Calculated properties

monoclinic HfO2(001) (aminated, bridging NH2: 3.8 nm⁻², bridging OH: 3.8 nm⁻²), inhibitor layer of aniline (bound by aniline + NH2* → C6H6N* + NH3), 1.06 nm² supercell, coverage of 0.9 molecules/nm² by r²SCAN+rVV10 (remark: the slab has a lower form) -> slab HOMO energy vs. vacuum -5.32 eV, conduction-band edge of the slab with respect to the vacuum level -2.16 eV